Simulation summary

Crystal  Symmetry  System  Method  Remark  Result
Co diffusion along the coincidence interface of Ru(0001) with N-terminated TiN(111)  -  matched at 16:13 surface cells, rotated by 13.9°, TiN strained by 0.3% and 0.3%  RPBE  the same calculation in r2SCAN missed its lab check; an idealized interface  ΔE_seg (reference: most stable solute site in bulk Ru, negative = segregation favored) -0.32 eV
clean α-Al2O3(0001)  -  C atom (bonded to H, 2 C and Pt; one of 3 alike) of intact adsorbed Pt(MeCp)Me3, coverage 0.73 per nm²  PBEsol ΔSCF on r2SCAN+rVV10 geometries  not checked against measurements  core-level C 1s binding-energy shift (relative to C bonded to H, 2 C and Pt in gaseous Pt(MeCp)Me3, a mean over 3 such atoms) -0.07 eV
N on O's site in amorphous Ga-Zn oxide (Ga:Zn = 5:1)  -  at an O site originally bonded to Ga at 1.81 Å, Ga at 1.92 Å, Zn at 2.02 Å, Fermi level at the conduction band minimum, against ½N2 and ½O2  DFT (r2SCAN)  a learned potential made the glass; not checked against measurements, and a related check on crystals missed; one site in one model  ΔE_f (charge +1) 5.80 eV; ΔE_f (charge -1) 3.31 eV
reaction Ru(C2H5)Cp(CO)2* + H* → Ru(C2H5)(CO)2* + CpH* on Ru(10-15) precovered with 11.8 H per nm²  -  1.69 nm² cell  RPBE//rev-vdW-DF2  only an estimate, as no saddle converged  reaction barrier referenced to the separately adsorbed reactants 2.28 eV
rhombohedral AlLaO3  R-3c  Ca-for-La substitution complexed with a missing O atom, in its lowest form at each charge  hybrid DFT (HSE06)  rough, as the host's stress is far from linear; the supercell may bias an open shell's anisotropy; not checked against measurements  change in defect formation energy at -1.5% volumetric strain under hydrostatic deformation, charge state 0 -60 meV; change in defect formation energy at +1.5% volumetric strain under hydrostatic deformation, charge state 0 48 meV; strain-induced shift in formation energy under +2% in-plane biaxial strain on (001), charge state q = 0 62 meV; ΔE_form (-1% strain, uniaxial stress ∥ [100], q = 0, most stable orientation) -24 meV; ΔE_form (+1% strain, uniaxial stress ∥ [100], q = 0, most stable orientation) 2 meV
cubic AsB  F-43m  Ni-for-B substitution, net spin 2 μB at charge -1 and 1 μB at charge -2  DD-r2SCAN  such values missed their lab check  vertical optical emission energy, conduction band to defect, charge -1 before capture 0.07 eV; vertical photoionisation energy for electron release from charge state -2 0.37 eV; vertical emission energy for radiative hole capture at charge state -2 1.51 eV; vertical optical ionization energy, hole to the valence band, initial charge state -1 1.81 eV
wurtzite OZn  -  Ag-for-Zn substitution complexed with a missing O atom, charge +2, spin 1/2, about Cs symmetry, nucleus: Zn with 4 O at 1.95 to 2.00 Å, 3.07 Å from the atom with the most spin, mean of 2 alike  r2SCAN on HSE06 geometries  -  C_Q(⁶⁷Zn) -9.45 MHz; net unpaired spin inside the atomic Voronoi polyhedron 0.008 electrons
Si4O5N2 on (001)-oriented Si  -  O atom (bonded to 2 Si at 1.64 to 1.70 Å with an angle of 152°; 2.5 Å from the defect's centre; 2.7 Å into the amorphous Si4O5N2 from the interface) at an O vacancy with added F (charge +1; 0.3 Å into the amorphous Si4O5N2 from the interface) in a stack  r2SCAN ΔSCF on HSE06 geometries  atoms' shifts narrowly missed their lab check; one small model of the interface  O 1s chemical shift from the average binding energy in the bulk-like region of the amorphous Si4O5N2 in the absence of the defect 1.08 eV
Si(110) whose top-layer Si atoms each carry one F  -  etch step (*Si)SiF3 + Cl(g) → *Si• + SiClF3(g) (Cl• breaking the last Si-Si back bond; once the site has reacted with 2 F2), 1.25 nm² cell  HSE06-D3(BJ)//r2SCAN+rVV10 with a CCSD(T) cluster correction  not checked against measurements; without the halogen atom's spin-orbit coupling  E_ads of the reactant prior to reaction (more negative = stronger binding) -0.10 eV
C at the Mo(110)/β-Si3N4(0001) coincidence interface  -  one solute atom per 1.05 nm², matched at 15:2 surface cells, rotated by 19.5°, Si3N4 strained by 3.6% and 1.5%  RPBE  the same calculation in r2SCAN missed its lab check; an idealized interface, with no sites tried inside the Si3N4; a lower structure may exist; the fracture surfaces are metastable; the parted face has a broken bond, near which the guest sits; includes a transfer of charge that parted faces wouldn't have  effect of solute on work of separation, per solute atom, Rice-Wang (positive = cohesion-enhancing, negative = embrittling), Si3N4-side fracture surface carrying the solute 0.36 eV
zero-bias junction of FE Hf0.5Zr0.5O2(001) (Pca2_1) with Ti-terminated TiN(111) on both sides  -  8 cation planes thick, ordered alloy, rock-salt TiN strained to fit the film, abrupt single-domain model, polarization counted from cubic fluorite, with 1/2 H added for each outermost cation at its top interface, polarized away from the top interface  LDA on r2SCAN+rVV10 geometries  not checked against measurements; the film became distorted at an interface; the reference film became distorted at an interface; includes any change in the interface's reconstruction  change in total energy upon H addition to the stoichiometric interface, vs. H2 at 0 K, uncorrected -0.88 eV per H added
vapor-phase conversion of WCl5 and GeH4 into WHCl4 and GeH3Cl by exchange of ligands  -  -  ωB97X-D3(BJ)  -  reacting W-Cl bond length in reactant 1 2.30 angstrom; Mayer bond order in reactant 1 of the W–Cl bond involved in the reaction 1.10; W Hirshfeld charge (first reactant) 0.51 e; reacting Ge-H bond distance in reactant 2 1.53 angstrom; Mayer bond index for the Ge-H bond that reacts in the second reactant 0.96; q(Ge) (Hirshfeld, second reactant) 0.24 e